Simulation summary

With rev-vdW-DF2, we obtain for OH adsorbed on Mo(321) precovered with 7.2 Br per nm² (1.11 nm² cell) a shortest bond from adsorbate O to surface Mo of 2.10 Å and a O-H bond length within the adsorbate of 0.98 Å.